Simulation summary

According to r2SCAN+rVV10, C2H3O7PU in P21/c, No. 14 has an electron affinity (EA) of a single layer of 4.58 eV, a layer thickness d (between outermost atomic centres) of 9.03 Å, a d_interlayer (bulk) of 6.78 Å and a min. interlayer contact length of 1.59 Å.
At the r2SCAN+rVV10 level, BaTe2F10 in C2/c shows an electron affinity (EA) of a single layer of 1.77 eV, a layer thickness d (between outermost atomic centres) of 6.47 Å, a d_interlayer (bulk) of 7.96 Å and a min. interlayer contact length of 2.83 Å.
At the r2SCAN+rVV10 level, LiReO2F4 in P-421m shows an electron affinity (EA) of a single layer of 5.65 eV, a layer thickness d (between outermost atomic centres) of 6.99 Å, a monolayer strain on release from the crystal of -0.2 %, a d_interlayer (bulk) of 8.76 Å and a min. interlayer contact length of 2.97 Å.
According to r2SCAN+rVV10, InGeSe3 in P-31m has an electron affinity (EA) of a single layer of 4.46 eV, a layer thickness d (between outermost atomic centres) of 3.55 Å, a monolayer strain on release from the crystal of 0.0 %, a d_interlayer (bulk) of 6.79 Å and a min. interlayer contact length of 3.82 Å.
According to r2SCAN+U+rVV10, NiO2 in P63/mmc has an electron affinity (EA) of a single layer of 6.96 eV, a layer thickness d (between outermost atomic centres) of 1.89 Å, a monolayer strain on release from the crystal of 0.0 %, a d_interlayer (bulk) of 4.82 Å and a min. interlayer contact length of 2.93 Å.
According to r2SCAN+rVV10, NaBr·2H2O in P21/c, No. 14 has an electron affinity (EA) of a single layer of 1.52 eV, a layer thickness d (between outermost atomic centres) of 4.65 Å, a d_interlayer (bulk) of 5.92 Å and a min. interlayer contact length of 2.35 Å.
At the r2SCAN+rVV10 level, YTaS4 in C2/c shows an electron affinity (EA) of a single layer of 4.77 eV, a layer thickness d (between outermost atomic centres) of 5.71 Å, a d_interlayer (bulk) of 7.49 Å and a min. interlayer contact length of 3.46 Å.
According to r2SCAN+rVV10, MgI2 in P-3m1 has an electron affinity (EA) of a single layer of 2.47 eV, a layer thickness d (between outermost atomic centres) of 3.34 Å, a monolayer strain on release from the crystal of 0.0 %, a d_interlayer (bulk) of 6.88 Å and a min. interlayer contact length of 4.28 Å.
At the r2SCAN+rVV10 level, SbOF3 in P21/c, No. 14 shows an electron affinity (EA) of a single layer of 6.26 eV, a layer thickness d (between outermost atomic centres) of 4.36 Å, a d_interlayer (bulk) of 5.68 Å and a min. interlayer contact length of 2.78 Å.
At the r2SCAN+rVV10 level, SnAu2CaSe4 in I222, No. 23 shows an electron affinity (EA) of a single layer of 3.80 eV, a layer thickness d (between outermost atomic centres) of 3.26 Å, a d_interlayer (bulk) of 4.44 Å and a min. interlayer contact length of 3.33 Å.
At the r2SCAN+rVV10 level, HfSe2S in P21/m, No. 11 shows an electron affinity (EA) of a single layer of 5.02 eV, a layer thickness d (between outermost atomic centres) of 6.02 Å, a d_interlayer (bulk) of 9.25 Å and a min. interlayer contact length of 3.90 Å.
At the r2SCAN+rVV10 level, Al2Te5 in Cmc21, No. 36 shows an electron affinity (EA) of a single layer of 3.58 eV, a layer thickness d (between outermost atomic centres) of 4.10 Å, a d_interlayer (bulk) of 6.91 Å and a min. interlayer contact length of 3.87 Å.
At the r2SCAN+rVV10 level, Bi2Sr5Te2S6 in P-3m1, No. 164 shows an electron affinity (EA) of a single layer of 4.05 eV, a layer thickness d (between outermost atomic centres) of 24.39 Å, a monolayer strain on release from the crystal of 0.0 %, a d_interlayer (bulk) of 27.58 Å and a min. interlayer contact length of 4.02 Å.
According to r2SCAN+rVV10, CeGeI6 in C2/m, No. 12 has an electron affinity (EA) of a single layer of 5.70 eV, a layer thickness d (between outermost atomic centres) of 4.15 Å, a d_interlayer (bulk) of 6.30 Å and a min. interlayer contact length of 4.23 Å.
At the r2SCAN+rVV10 level, Ba2TeI2 in P-3m1, No. 164 shows an electron affinity (EA) of a single layer of 3.53 eV, a layer thickness d (between outermost atomic centres) of 7.71 Å, a monolayer strain on release from the crystal of -1.0 %, a d_interlayer (bulk) of 10.63 Å and a min. interlayer contact length of 4.25 Å.
At the r2SCAN+rVV10 level, BiCu3O8Se2I in Pmmn, No. 59 shows an electron affinity (EA) of a single layer of 4.51 eV, a net magnetic moment of the monolayer of 3 μB per formula unit, a layer thickness d (between outermost atomic centres) of 5.98 Å, a monolayer strain on release from the crystal of 0.0 %, a d_interlayer (bulk) of 7.30 Å and a min. interlayer contact length of 2.85 Å.
At the r2SCAN+rVV10 level, C18H18Bi2Br6S4 in P-1, No. 2 shows an electron affinity (EA) of a single layer of 3.25 eV, a layer thickness d (between outermost atomic centres) of 6.41 Å, a d_interlayer (bulk) of 7.14 Å and a min. interlayer contact length of 2.13 Å.
According to r2SCAN+rVV10, NbMoS4 in Cmm2 has an electron affinity (EA) of a single layer of 6.08 eV, a layer thickness d (between outermost atomic centres) of 3.13 Å, a d_interlayer (bulk) of 6.15 Å and a min. interlayer contact length of 3.43 Å.
According to r2SCAN+rVV10, AuSe in C2/m, No. 12 has an electron affinity (EA) of a single layer of 4.61 eV, a layer thickness d (between outermost atomic centres) of 2.76 Å, a d_interlayer (bulk) of 4.01 Å and a min. interlayer contact length of 3.42 Å.
At the r2SCAN+rVV10 level, ZnPb2O2Cl2 in C2/m, No. 12 shows an electron affinity (EA) of a single layer of 2.33 eV, a layer thickness d (between outermost atomic centres) of 3.61 Å, a d_interlayer (bulk) of 6.37 Å and a min. interlayer contact length of 3.53 Å.
According to r2SCAN+rVV10, InSb2Se in C2/m, No. 12 has an electron affinity (EA) of a single layer of 3.81 eV, a layer thickness d (between outermost atomic centres) of 5.06 Å, a d_interlayer (bulk) of 6.93 Å and a min. interlayer contact length of 3.60 Å.
At the r2SCAN+rVV10 level, NbTeSeI2 in C2/m shows an electron affinity (EA) of a single layer of 3.83 eV, a layer thickness d (between outermost atomic centres) of 4.81 Å, a monolayer strain on release from the crystal of 0.0 %, a d_interlayer (bulk) of 7.16 Å and a min. interlayer contact length of 4.10 Å.
According to r2SCAN+rVV10, PuPbBr6 in C2/m, No. 12 has an electron affinity (EA) of a single layer of 6.43 eV, a net magnetic moment of the monolayer of 4 μB per formula unit, a layer thickness d (between outermost atomic centres) of 3.84 Å, a d_interlayer (bulk) of 5.73 Å and a min. interlayer contact length of 3.83 Å.
According to r2SCAN+rVV10, TiS2 in R-3m, No. 166 has an electron affinity (EA) of a single layer of 5.79 eV, a layer thickness d (between outermost atomic centres) of 2.81 Å, a monolayer strain on release from the crystal of 0.0 %, a d_interlayer (bulk) of 5.84 Å and a min. interlayer contact length of 3.53 Å.
According to r2SCAN+rVV10, TlSbO3 in P-31c, No. 163 has an electron affinity (EA) of a single layer of 2.50 eV, a layer thickness d (between outermost atomic centres) of 5.27 Å, a monolayer strain on release from the crystal of -0.4 %, a d_interlayer (bulk) of 7.02 Å and a min. interlayer contact length of 3.54 Å.
According to r2SCAN+rVV10, PaScTe4 in C2/m, No. 12 has an electron affinity (EA) of a single layer of 4.82 eV, a layer thickness d (between outermost atomic centres) of 3.50 Å, a monolayer strain on release from the crystal of 0.2 %, a d_interlayer (bulk) of 6.75 Å and a min. interlayer contact length of 4.03 Å.
According to r2SCAN+rVV10, GeVTe3 in R-3 has an electron affinity (EA) of a single layer of 4.98 eV, a layer thickness d (between outermost atomic centres) of 3.54 Å, a d_interlayer (bulk) of 6.81 Å and a min. interlayer contact length of 3.97 Å.
At the r2SCAN+rVV10 level, As2Te2Se in R-3m, No. 166 shows an electron affinity (EA) of a single layer of 4.06 eV, a layer thickness d (between outermost atomic centres) of 6.59 Å, a monolayer strain on release from the crystal of -0.3 %, a d_interlayer (bulk) of 9.85 Å and a min. interlayer contact length of 3.99 Å.
According to r2SCAN+rVV10, Sr3Sb2Te2S4 in R-3m, No. 166 has an electron affinity (EA) of a single layer of 4.12 eV, a layer thickness d (between outermost atomic centres) of 17.27 Å, a monolayer strain on release from the crystal of 0.0 %, a d_interlayer (bulk) of 20.45 Å and a min. interlayer contact length of 4.00 Å.
According to r2SCAN+rVV10, VInTe2O8 in P21/c, No. 14 has an electron affinity (EA) of a single layer of 3.94 eV, a layer thickness d (between outermost atomic centres) of 6.36 Å, a d_interlayer (bulk) of 7.26 Å and a min. interlayer contact length of 2.67 Å.
At the r2SCAN+rVV10 level, SiSb2 in Pbam shows an electron affinity (EA) of a single layer of 3.65 eV, a layer thickness d (between outermost atomic centres) of 6.63 Å, a d_interlayer (bulk) of 8.03 Å and a min. interlayer contact length of 3.54 Å.
According to r2SCAN+U+rVV10, Mn3HgCl8 in R-3m, No. 166 has an electron affinity (EA) of a single layer of 4.81 eV, a net magnetic moment of the monolayer of 15 μB per formula unit, a layer thickness d (between outermost atomic centres) of 2.85 Å, a monolayer strain on release from the crystal of -0.2 %, a d_interlayer (bulk) of 5.81 Å and a min. interlayer contact length of 3.63 Å.